rhombohedral CuNiSeTe(11-20) in R3m, no. 160, 5.5 Å film
functional: PBEsol
computed energy band gap: 0.00 eV

α-ZrSi(001), 10.6 Å film
functional: LDA (VWN)
computed energy band gap: 0.00 eV
experimental value: bulk ZrSi (B27, Pnma): band gap = 0 eV (metallic, no gap)

orthorhombic Ta₂AsP in Imm2, no. 44
functional: optB88-vdW
computed energy band gap: 0.00 eV

Ti2CoIrSb2 in P-4m2
functional: vdW-DF-cx
computed energy band gap: 0.89 eV

triclinic Al₃In₂BN₆ in P1, no. 1
functional: HSE06
computed energy band gap: 3.54 eV

YF3 in Pm-3m
functional: HSE06
computed energy band gap: 9.31 eV

Li-Mg compound Li₃Mg₂, (110) film, about 9 Å thick
functional: PBE
computed energy band gap: 0.00 eV

calcium aluminum silicide CaAl₂Si₂, (11-20) film, about 8 Å thick, with Y for the outermost Ca
functional: LDA
computed energy band gap: 0.00 eV